Computed values

compound & symmetry & method & remark & energy of formation [eV per atom] & experiment \\
\hline
Fe1 Hf1 Li1 O6 Ti1 & R3 & r²SCAN+rVV10 & - & -2.89 & - \\
Ag1 Al4 Ni3 & P4/mmm & r²SCAN & - & -0.48 & - \\
Li2CoInF7 & Ima2 & PBE+U & - & -2.80 & - \\
Co2 Fe2 Pd1 & C2/m & GGA-PBEsol & - & 0.05 & - \\
Ba1 I1 O6 Tl1 & P312 & HSE06 & - & -1.14 & - \\
Ge6 S1 Se3 Te2 & P3m1 & PET-MAD-S 1.6 (machine-learned potential) & - & -0.11 & - \\
As2 In3 Na1 Se2 & P4̄m2 & PBEsol+D3(BJ) & doubtful: it includes the strain energy of another functional's geometry & -0.41 & - \\
Sc4AgGa2In & R-3m & r²SCAN & - & -0.53 & - \\
Ag2 Ge1 S3 & Cm & r²SCAN & doubtful: it includes the strain energy of another functional's geometry & -0.15 & Ag2 Ge1 S3 (Cmc21): formation enthalpy = -198 kJ/mol (298 K, EMF) \\
B1 Mg1 N3 Sr2 & P4/mmm & HSE06 & doubtful: it includes the strain energy of another functional's geometry & -0.79 & - \\
In1 N2 Zn7 & P4/mmm & r²SCAN & doubtful: it includes the strain energy of another functional's geometry & 0.24 & - \\
Cu1 Pt1 W1 & I4mm & HSE06 & doubtful: it includes the strain energy of another functional's geometry & 0.12 & - \\
Ag3 Mn1 Ti4 & P4/mmm & r²SCAN+rVV10 & doubtful: it includes the strain energy of another functional's geometry & -0.01 & - \\
O6 Pt2 Sn1 & C2/m & SevenNet-l3i5+D3(BJ) (machine-learned potential) & - & -0.80 & - \\
Ni3C & P6322 & RPA@r²SCAN & doubtful: it includes the strain energy of another functional's geometry & 0.13 & Ni3C (R-3c): formation enthalpy = 38.5 kJ/mol (298 K) \\
Co4 Ir3 Pt1 & P4mm & r²SCAN & doubtful & 0.05 & - \\
Au1 K1 P1 Rb1 & P2₁/m & GGA-PBEsol & - & -0.46 & - \\
Al1 Ge1 In1 Mg1 O6 & R3 & r²SCAN+rVV10 & - & -2.54 & - \\
Co2 V3 & C2/c & optPBE-vdW & doubtful: it includes the strain energy of another functional's geometry & -0.04 & - \\
Ca4 Ge1 O8 Si1 & Cmmm & vdW-DF2 & doubtful: it includes the strain energy of another functional's geometry & -2.87 & - \\
Pb4 S1 Se2 Te1 & P4mm & WC & doubtful: it includes the strain energy of another functional's geometry & -0.46 & - \\
Fe4 Ga1 Ge1 Ir2 & P4̄m2 & vdW-DF-cx & doubtful: it includes the strain energy of another functional's geometry & -0.14 & - \\
O6 Sc2 Sr1 Zr1 & P4/mmm & MACE-MPA-0 (machine-learned potential) & - & -3.00 & - \\
Al5 In1 Pd3 Ru3 & Cmm2 & MS-PBEl & doubtful: it includes the strain energy of another functional's geometry & -0.80 & - \\
Hf8 Pt1 & I4/mmm & r²SCAN & - & -0.12 & - \\
Mg2 Pt9 Ru1 & P4/mmm & rev-vdW-DF2 & - & -0.38 & - \\
Be1 Bi1 Na1 & P4/nmm & MS2 & doubtful: it includes the strain energy of another functional's geometry & 0.00 & - \\
FeNi2Ga & P4/mmm & MS-PBEl & doubtful: it includes the strain energy of another functional's geometry & -0.25 & - \\
Ga2 In2 N1 Sb3 & P3m1 & r²SCAN & - & 0.18 & - \\
Al5 As1 In2 Sb6 & R3m & PET-MAD-S 1.6+D3(BJ) (machine-learned potential) & - & -0.23 & - \\
IrRhIn4 & P4/mmm & SCAN & - & -0.32 & - \\
In1 O6 Sc3 & Cm & SevenNet-0 (machine-learned potential) & - & -3.03 & - \\